Simulation summary

When AlF3 adsorbed on Al/Ru-terminated RuAl(110) is calculated with r2SCAN+rVV10//rev-vdW-DF2 (remark: the same calculation in rev-vdW-DF2 missed its lab check; the slab's lower magnetic state isn't used), the adsorption energy ΔE_ads (exothermic negative) is -1.95 eV and the ΔEf (vs. Al(s), HF(g), H2(g)) is -5.74 eV.
When MoO2Cl2 on F-terminated TiN(111), with a full F layer occupying the next N layer's sites (intact molecule, surface coverage 1.08 nm^-2) is calculated with vdW-DF2 (remark: not checked against measurements; partly dissociated, with a bond stretched by over 18%; an idealized termination; at best metastable, as a reacted form is lower in r2SCAN+rVV10; a bond of the surface opens), the adsorbate binding energy Eb (more negative = stronger binding) is -0.23 eV.
When (benzene)(1,3-cyclohexadiene)ruthenium adsorbed on bare monoclinic WO3(001) (coverage 0.92 per nm², intact) is calculated with rev-vdW-DF2//r2SCAN+rVV10 (remark: not checked against measurements; the gap nearly closes, so it's sensitive to the cell and method), the adsorbate binding energy Eb (more negative = stronger binding) is -1.23 eV.
We ran optB88-vdW//rev-vdW-DF2 on CH3CH2I adsorbed on I-precovered Ru(0001) with 4.9 I atoms per nm² (1.02 nm² of surface per periodic cell) (remark: the same calculation in rev-vdW-DF2 missed its lab check on clean surfaces) and found that its adsorption energy ΔE_ads (exothermic negative) is -0.76 eV and its ΔE_ads relative to the clean surface (positive = weaker adsorption) is 0.63 eV.
We ran r2SCAN+rVV10//rev-vdW-DF2 on Rh(hfac)(CO)2 adsorbed on Rh(111) precovered with 7.6 O per nm² (1.57 nm² cell, hfac: hexafluoroacetylacetonate) (remark: the same calculation in rev-vdW-DF2 missed its lab check on clean surfaces; the layer rearranges into a higher form than its reference, and a lower one may exist; the layer has a lower arrangement that the search missed; the search may have missed a lower arrangement of the layer; the slab's lower magnetic state isn't used) and found that its adsorption energy ΔE_ads (exothermic negative) is -2.48 eV and its ΔE_ads relative to the clean surface (positive = weaker adsorption) is 1.78 eV.
We ran r2SCAN+rVV10 on MoCl5 adsorbed on fluorinated β-Ga2O3(010), with 2.9 terminal F and 8.7 bridging F per nm² (coverage 0.73 per nm², intact) (remark: not checked against measurements; the surface is metastable, as it has a lower form; at best metastable, as a reacted form is lower in r2SCAN+rVV10) and found that its adsorbate binding energy Eb (more negative = stronger binding) is -1.90 eV.
When MoCl4 adsorbed on Al-precovered Mo(321) with 5.4 Al atoms per nm² (1.11 nm² of surface per periodic cell) is calculated with optB88-vdW//rev-vdW-DF2 (remark: the same calculation in rev-vdW-DF2 missed its lab check on clean surfaces; it may split as it lands), the adsorption energy ΔE_ads (exothermic negative) is -4.55 eV.
We ran ωB97M-V//r2SCAN+rVV10 on EtSH adsorbed on bare monoclinic ZrO2(001) (coverage 0.93 per nm², intact) (remark: not checked against measurements; the surface is metastable, as it has a lower form; at best metastable, as a reacted form is lower in r2SCAN+rVV10) and found that its adsorbate binding energy Eb (more negative = stronger binding) is -1.16 eV.
When octafluorocyclobutane adsorbed on chlorinated rutile TiO2(110), with 2.6 terminal Cl and 2.6 bridging Cl per nm² (intact molecule, surface coverage 0.87 nm^-2) is calculated with r2SCAN+rVV10 (remark: not checked against measurements; depends on the slab's thickness), the adsorbate binding energy Eb (more negative = stronger binding) is -0.69 eV.
When WOF adsorbed on the O-precovered (9.6 nm⁻²), Si-terminated (112) surface of tetragonal WSi2 (1.24 nm² of surface per periodic cell) is calculated with r2SCAN+rVV10//rev-vdW-DF2 (remark: the same calculation in rev-vdW-DF2 missed its lab check on clean surfaces; the surface itself rearranges; the layer rearranges into a higher form than its reference, and a lower one may exist; the layer has a lower arrangement that the search missed; the search may have missed a lower arrangement of the layer; may include a further rebuilding of the surface), the adsorption energy ΔE_ads (exothermic negative) is -6.05 eV.
We ran HSE06-D3//r2SCAN+rVV10 on CO adsorbed on GaAs(110), with one OH on each top Ga and one H on each top As (coverage 0.74 per nm², intact) (remark: not checked against measurements; the surface is metastable, as it has a lower form; at best metastable, as a reacted form is lower in r2SCAN+rVV10) and found that its adsorbate binding energy Eb (more negative = stronger binding) is -0.21 eV.
When HfCp(NMe2)3 adsorbed on Si(100)-(2×1), with one NH2 and one H on each dimer, and every NH2 on the same side of the row (intact molecule, surface coverage 0.85 nm^-2) is calculated with RPBE-D3//r2SCAN+rVV10 (remark: not checked against measurements), the adsorbate binding energy Eb (more negative = stronger binding) is -0.74 eV.
We ran ωB97M-V//r2SCAN+rVV10 on SiMe2(NMe2)2 adsorbed on fluorinated bixbyite In2O3(111), with 3.4 bridging F per nm² (intact molecule, surface coverage 0.56 nm^-2) (remark: not checked against measurements; a bond of the surface opens) and found that its adsorbate binding energy Eb (more negative = stronger binding) is -1.59 eV.
When SiMe2(NMe2)2 adsorbed on chlorinated monoclinic HfO2(-111), with 2.3 terminal Cl and 6.9 bridging Cl per nm² (intact molecule, surface coverage 0.76 nm^-2) is calculated with RPBE-D3//r2SCAN+rVV10 (remark: not checked against measurements), the adsorbate binding energy Eb (more negative = stronger binding) is -0.54 eV.
We ran rev-vdW-DF2 on CH3CH(CH3)NCHCH3* on NiSi(010) (Ni/Si termination, cell with b < a < c) (remark: this method missed its lab check) and found that its adsorption energy ΔE_ads (exothermic negative) is -2.20 eV and its ΔEf (vs. CH4(g), NH3(g), H2(g)) is 2.32 eV.
We ran RPBE//rev-vdW-DF2 on H2O adsorbed on CsCl-type RuSi(110), Ru/Si termination, Si precoverage 14.4 nm⁻² (0.97 nm² of surface per periodic cell) (remark: the same calculation in rev-vdW-DF2 missed its lab check on clean surfaces) and found that its adsorption energy ΔE_ads (exothermic negative) is 0.01 eV.
When adsorbed HF on Si-terminated TaSi2(10-12) carrying 19.6 pre-adsorbed F per nm² (1.53 nm² of surface per periodic cell) is calculated with optB88-vdW//rev-vdW-DF2 (remark: the same calculation in rev-vdW-DF2 missed its lab check on clean surfaces; the surface itself rearranges; the layer rearranges into a lower form than its reference; the layer has a lower arrangement that the search missed; may include a further rebuilding of the surface), the adsorption energy ΔE_ads (exothermic negative) is -0.63 eV.
When CH3 adsorbed on Ir(111) with a precoverage of 2.9 CH2CHCH2 nm⁻² (1.03 nm² of surface per periodic cell) is calculated with rev-vdW-DF2 (remark: this method missed its lab check on clean surfaces), the adsorption energy ΔE_ads (exothermic negative) is -2.08 eV and the ΔE_ads relative to the clean surface (positive = weaker adsorption) is 0.14 eV.